a vertical PtSe₂/PtTeS heterostructure of monolayers was studied in r²SCAN+rVV10, where its binding energy equals 15.91 meV/Å², its spacing equals 3.219 Å and its interface dipole equals -0.258 eV. Within r²SCAN with HSE06 band edges, Be3Hf on amorphous Al2O3 (remark: a learned potential made the glass; doubtful) is found to have a hole barrier of 4.626 eV. Within r²SCAN+rVV10, cubic ZrO₂(110)/In₂O₃(110) is found to have a work of separation of 2.92 J/m², a shortest distance across of 2.09 Å and an interface dipole of -0.29 eV. a MnCu₂Al/AlSb(001) stack was studied in r²SCAN with HSE06 band edges (remark: this method failed its lab check), where its electron barrier equals 0.95 eV and its hole barrier equals 0.62 eV.